DFT results

[vdW-DF-cx] SnGeSi8 (P1), neutral Si vacancy (site 2 of 8), 30-atom cell, from the pure elements (remark: doubtful: it includes the strain energy of another functional's geometry): formation energy = 1.91 eV